DFT results

When Pt₂Te₂Se₃S₅ in #1 is calculated with LDA (remark: doubtful: it includes the strain energy of another functional's geometry), the energy of mixing ΔE_mix (reference states: PtTeSe₄ and PtTeS₄, both in space group C2/m) is -0.623 meV per atom.